First-principles data

Compound, Symmetry, System, Theory, Remark, Result
Mo(N(CH3)2)2 adsorbed on Si-terminated Mo3Si(110), -, -, rev-vdW-DF2, -, shortest bond from adsorbate Mo to surface Mo 2.32 Å; shortest bond from adsorbate Mo to surface Si 2.62 Å; shortest bond from adsorbate N to surface Si 1.91 Å; Mo-N bond length within the adsorbate 2.19 Å; C-N bond length within the adsorbate 1.48 Å
orthorhombic SrPb, Cmcm, "r²SCAN meta-GGA geometry, axes labelled b, a, c from longest to shortest", LAK, -, ballistic conductance per area (across the (001) plane) 0.246 ×10¹⁵ S/m²; ballistic conductance per area (across the (100) plane) 0.207 ×10¹⁵ S/m²; ballistic conductance per area (across the (010) plane) 0.144 ×10¹⁵ S/m²; ballistic conductance per area (across the (110) plane) 0.208 ×10¹⁵ S/m²; ballistic conductance per area (across the (101) plane) 0.240 ×10¹⁵ S/m²; ballistic conductance per area (across the (011) plane) 0.236 ×10¹⁵ S/m²
"oxygen interstitial defect in a-In-Zn-O, In/Zn = 5/1", -, "mean over sites, EF = E_CBM, vs. ½O2", HSE06, "a learned potential made the glass; not checked against measurements, and a related check on crystals missed", formation energy (charge 0) 0.67 eV; formation energy (charge -2) -0.17 eV
SiO2/Si(001) stack (structure 3), -, "O atom (bonded to 2 Si at 1.63 to 1.65 Å with an angle of 133°; 3.0 Å from the defect's centre; 1.4 Å into the amorphous SiO2 from the interface) at a Si dangling bond (backed by three Si, a centre of the Pb family) with P in place of the Si (charge 0; 0.8 Å into the Si from the interface) in a stack", PBEsol ΔSCF on HSE06 geometries, atoms' shifts narrowly missed their lab check; one small model of the interface, core-level O 1s binding-energy shift (relative to the mean line inside the amorphous SiO2 without the defect) -0.79 eV; initial-state part of the O 1s shift (relative to the mean line inside the amorphous SiO2 without the defect) 0.04 eV; final-state (screening) part of the O 1s shift (relative to the mean line inside the amorphous SiO2 without the defect) -0.83 eV
one aluminum atom on an unsupported 1H-MoSe2 monolayer with two neighbouring columns of selenium removed, -, at the lowest-energy site, r2SCAN+rVV10, -, distance from the sheet's mid-plane 1.01 Å; Bader charge of Al 1.54 e; Hirshfeld moment of Al 0.04 μB; net spin moment 1 μB; shortest Al-Mo distance 2.43 Å; shortest Al-Se distance 2.53 Å
amorphous Ta2N with one Ta atom replaced by Ru, -, "sample mean, one value per site", PBEsol on r2SCAN geometries, not checked against measurements; a learned potential made the glass, substitution energy (against bulk Ru and bulk Ta) 1.16 eV
"MeOH adsorbed on Ru(0001), with a full layer of H in fcc hollows", -, "coverage 0.99 per nm², intact", rev-vdW-DF2, not checked against measurements, adsorption energy (negative if bound) -0.25 eV
"H-covered Si(001)-2×1, strained by +3.0% in its plane", -, "reaction SiH4(g) + H* → SiH3* + H2(g) (exchange with a surface group; the molecule's Si atom gives one of its own H atoms to the leaving group, and takes the surface's) at a surface Si atom, 2.51 nm² cell", r2SCAN+rVV10, not checked against measurements, "activation barrier (from the adsorbed state) 2.32 eV; transition-state energy (relative to the separated reactants) 2.11 eV; reverse barrier (from the adsorbed products) 2.28 eV; overall barrier (largest rise from any state to a later one, desorption included) 2.32 eV"
bare (100) face of W, -, "one impact of a neutral 15 eV He atom, incident along the normal, on a line that passes 0.35 Å from W 1.5 Å below the top and 1.87 Å from W 3.1 Å below the top, slab at 0 K", r2SCAN molecular dynamics, "not checked against measurements; one trajectory, not a mean", number of the slab's bonds left broken 0.00
SiGe (F-43m) with Tl on 6.25% of the Si sites (1.5×10²¹ cm⁻³), -, "ordered alloy, periodic array of neutral dopants, at the undoped r2SCAN lattice, no spin-orbit coupling", LAK on r2SCAN geometries, the same calculation in HSE06 missed its lab check, optical effective mass (undoped host with as many holes in rigid bands) 0.363 m_e; unscreened plasma energy (undoped host with as many holes in rigid bands) 2.36 eV
"InGaZnO4 (amorphous, low density, 4.75 g/cm³)", -, "Ga atom (bonded to 4 O; 3.94 Å from the defect) at an O vacancy holding two H (charge +2; as one H on metal and a hydroxyl; the missing O was bonded to 2 In, 1 Ga and 1 Zn; nearest metals Zn at 2.0 Å, Ga at 2.1 Å, In at 2.6 Å, In at 2.7 Å and Ga at 3.3 Å)", r2SCAN, such values missed their lab check; a learned potential made the glass, quadrupole coupling C_Q of ⁷¹Ga 10.3 MHz; field-gradient asymmetry η 0.63
reaction C2H4* → 2 CH2* on Si-terminated ZrSi2(021) (axes c < a < b), -, -, rev-vdW-DF2, this method missed its lab check, activation barrier from the adsorbed reactant 0.70 eV; energy of the transition state relative to the gas-phase reactant -0.55 eV
V_O defect in the interface region of a-Al2O3 on a-InGa3Zn2O8, -, "2.6 Å into the amorphous InGa3Zn2O8 from interface 1, total charge +1, reaction: H in the O vacancy → the vacancy + H on a nearby anion", r2SCAN, one path at one site in one model; not checked against measurements, forward barrier 0.90 eV
"slab model of the monoclinic ZrO2 (111) surface (P21/c, free-standing, 5 cation layers)", -, adsorbate density 1 H2O/49 Å² on each face, one-shot HSE06 on r2SCAN+rVV10 orbitals and geometries, not checked against measurements; sensitive to the arrangement of H; the k-mesh can miss a band edge, ionisation energy (mean of both faces) 7.75 eV; electron affinity (mean of both faces) 2.28 eV; calculated band gap (counting any surface states) 5.47 eV
bare TiN(100), -, "MoO2Cl2 adsorbed on a full inhibitor layer of butanal (bound by butanal → C4H7O* + ½ H2; 5.6 per nm²), 1.78 nm² cell", r2SCAN+rVV10, not checked against measurements; it binds more strongly between the inhibitors, molecular adsorption energy (negative if bound) -0.60 eV
cubic nickel disilicide, Fm-3m, Ni_i, r2SCAN + defect scattering theory, not checked against measurements; the real crystal may never be dilute in its defects, residual resistivity in the dilute limit 8.07 μΩ cm per at.%